Calculated properties

compound, system, theory, remark, quadrupole coupling C_Q of ²H [MHz], field-gradient asymmetry η
amorphous InGaZnO4 generated with a cooling rate of 3 K/ps, "H atom (of a hydroxyl; nearest O at 1.021 and 1.49 Å; its O has In at 2.19 Å (which has 6 O), In at 2.21 Å (6 O), In at 2.26 Å (6 O)) at interstitial H (charge +1; as a hydroxyl; nearest metals Ga at 2.5 Å, Ga at 2.6 Å, In at 2.6 Å, In at 2.7 Å and In at 2.7 Å)", LAK on r2SCAN geometries, "such values missed their lab check, which had only other elements; a learned potential made the glass", 0.140, 0.09